Calculated properties

When monoclinic Al₂AgO₃Br (space group Cm, #8) is calculated with HSE12, the cell volume per atom is 15.2 A^3/atom. We ran BLYP on rhombohedral NaTe (space group R3m, #160) and found that its cell volume per atom is 35.2 A^3/atom. When tetragonal Ru₄FeMnHf₂ (space group I4/mmm, #139) (lattice fixed to that of Ta₂MnFeRu₄) is calculated with r²SCAN+rVV10, the theoretical E_gap is 0.00 eV. When tetragonal Al₃Nb (space group P4/mmm, #123) is calculated with r²SCAN+rVV10, the density of states within about 0.2 eV of the Fermi energy is 0.419 states/eV per atom and the Fermi velocity averaged over the Fermi surface is 5.960 10⁵ m/s. When monoclinic Sr₄O₂I₃Br (space group Cm, #8) is calculated with WC (remark: doubtful), the hole eff. mass (directional harmonic avg.) is 1.074 m0. We ran HSE06 on rhombohedral RhLaH₆ (space group R3̄m, #166) and found that its ΔEf is -0.58 eV atom⁻¹. When triclinic Cd₅STe₃Se (space group P1, #1) is calculated with Stillinger-Weber (force field), the transverse sound velocity vt of the polycrystalline aggregate is 2.071 km/s and the Debye temperature from elastic constants is 219.4 K. When monoclinic Cd₂Pb₂SSe₃ (space group Pm, #6) is calculated with PET-MAD-S 1.6 (machine-learned potential), the softest optical mode frequency at q = 0 (negative if unstable) is 35.90 cm-1.